Task: estimate the DFT-PBE result for CaIrSi₃ (No. 107).
Answer: electronic DOS in a window of about ±0.2 eV centered on the Fermi energy 0.383 states/eV per atom

Task: estimate the DFT-PBEsol result for W₂NbC₃ (No. 187).
Answer: electronic DOS in a window of about ±0.2 eV centered on the Fermi energy 0.359 states/eV per atom, modulus of rigidity (Hill average) 223.5 GPa, VRH Young's modulus 556.3 GPa, c11 620.1 GPa, c12 239.1 GPa and c13 168.8 GPa

Task: estimate the DFT (LDA) result for NbPd₃ (No. 139) (at the lattice parameters of NbNi₃).
Answer: electronic DOS in a window of about ±0.2 eV centered on the Fermi energy 0.367 states/eV per atom and mean Fermi velocity ⟨vF⟩ 5.625 10⁵ m/s

Q: What does DFT (LDA) give for Be (No. 194) (at 10 GPa)?
A: The electronic DOS in a window of about ±0.2 eV centered on the Fermi energy is 0.056 states/eV per atom, the intraband plasma frequency ωp (isotropic average) is 5.753 eV, the ωp (basal plane) is 6.162 eV, the ħω_p,c is 4.830 eV, the orientation-averaged ρλ product is 18.91 10⁻¹⁶ Ω m² and the product of resistivity and electron mean free path in the ab plane is 16.82 10⁻¹⁶ Ω m².

Q: What does DFT-PBEsol give for TiWCo6 (P-6m2)?
A: The electronic DOS in a window of about ±0.2 eV centered on the Fermi energy is 0.926 states/eV per atom, the modulus of rigidity (Hill average) is 144.8 GPa, the VRH Young's modulus is 370.1 GPa, the c11 is 479.8 GPa, the c12 is 192.3 GPa and the c13 is 153.8 GPa.

Q: What does DFT-r2SCAN give for dhcp La (P63/mmc)?
A: The electronic DOS in a window of about ±0.2 eV centered on the Fermi energy is 1.529 states/eV per atom, the mean Fermi velocity ⟨vF⟩ is 3.086 10⁵ m/s, the modulus of rigidity (Hill average) is 13.79 GPa, the VRH Young's modulus is 34.50 GPa, the c11 is 42.72 GPa and the c12 is 16.96 GPa.
As measured, La (P63/mmc) has a shear modulus of 14.9 GPa (dhcp) and a Young's modulus of 39 GPa (polycrystal, 298 K, as-cast ingot with voids and Si impurity, tensile test).

Task: estimate the vdW-DF-C09 result for PtAl₅ (No. 123) (at the lattice parameters of NiAl₅).
Answer: electronic DOS in a window of about ±0.2 eV centered on the Fermi energy 0.360 states/eV per atom

Q: What does rev-vdW-DF2 give for ScSe (No. 225) (at the lattice parameters of LaSe)?
A: The electronic DOS in a window of about ±0.2 eV centered on the Fermi energy is 1.152 states/eV per atom and the mean Fermi velocity ⟨vF⟩ is 3.850 10⁵ m/s.

Q: What does DFT-PBEsol give for NbRu₂Al (No. 225)?
A: The electronic DOS in a window of about ±0.2 eV centered on the Fermi energy is 0.082 states/eV per atom, the modulus of rigidity (Hill average) is 125.9 GPa, the VRH Young's modulus is 323.6 GPa, the c11 is 431.2 GPa, the c12 is 160.0 GPa and the c44 is 119.9 GPa.

Task: estimate the DFT (LDA) result for SrCu₂As₂ (No. 139).
Answer: electronic DOS in a window of about ±0.2 eV centered on the Fermi energy 0.388 states/eV per atom

Q: What does DFT (LDA) give for rutile-type IrO₂ ((001) biaxial strain, ε = +0.8%)?
A: The electronic DOS in a window of about ±0.2 eV centered on the Fermi energy is 0.479 states/eV per atom, the ΔE vs. the undeformed cell is 2.161 meV/atom and the average in-plane stress (tensile positive) is 4.069 GPa.

Q: What does DFT-PBEsol give for β′-CuZn?
A: The electronic DOS in a window of about ±0.2 eV centered on the Fermi energy is 0.245 states/eV per atom, the mean Fermi velocity ⟨vF⟩ is 13.48 10⁵ m/s, the intraband plasma frequency ωp (isotropic average) is 9.717 eV and the orientation-averaged ρλ product is 7.087 10⁻¹⁶ Ω m².

Q: What does WC give for Li₂AuGa (No. 216)?
A: The electronic DOS in a window of about ±0.2 eV centered on the Fermi energy is 0.294 states/eV per atom and the mean Fermi velocity ⟨vF⟩ is 10.43 10⁵ m/s.

Q: What does DFT-r2SCAN give for O1-LiTiS₂?
A: The electronic DOS in a window of about ±0.2 eV centered on the Fermi energy is 0.536 states/eV per atom, the mean Fermi velocity ⟨vF⟩ is 3.577 10⁵ m/s, the intraband plasma frequency ωp (isotropic average) is 3.724 eV, the ωp (basal plane) is 4.424 eV, the ħω_p,c is 1.572 eV and the orientation-averaged ρλ product is 14.71 10⁻¹⁶ Ω m².

Q: What does DFT-PBEsol give for ZrNi₂Al (No. 225)?
A: The electronic DOS in a window of about ±0.2 eV centered on the Fermi energy is 0.800 states/eV per atom and the mean Fermi velocity ⟨vF⟩ is 3.504 10⁵ m/s.

Task: estimate the DFT-PBEsol result for ZrV₂C₃ (No. 139) (at the lattice parameters of ZrTa₂C₃).
Answer: electronic DOS in a window of about ±0.2 eV centered on the Fermi energy 0.675 states/eV per atom, intraband plasma frequency ωp (isotropic average) 4.229 eV, ωp (basal plane) 4.286 eV, ħω_p,c 4.112 eV, orientation-averaged ρλ product 9.584 10⁻¹⁶ Ω m² and product of resistivity and electron mean free path in the ab plane 9.314 10⁻¹⁶ Ω m²